First-principles data

Crystal & Symmetry & Case & Method & Remark & Result \\
\hline
Zr$_4$CrN$_5$ & R$\bar{3}$m, No. 166 & - & MACE-MPA-0 (machine-learned potential) & - & E$_{form}$ -1.45 eV per atom \\
Ti$_2$Ta$_2$Ru$_2$Co$_3$Ni$_3$ & P1, No. 1 & - & HSE & doubtful: it includes the strain energy of another functional's geometry & energy relative to the R3m ordering -11.94 meV atom⁻¹ \\
Ti$_3$VS$_3$Se$_5$ & P3m1, No. 156 & +3% uniaxial strain along [1-100], other dimensions held & HSE06+D3(BJ) & - & computed electronic band gap 0.00 eV \\
Sn3Ge7 & I-4m2 & - & PET-OMat-S (machine-learned potential) & - & lowest zone-centre optic mode frequency (negative when imaginary) 31.03 cm^-1 \\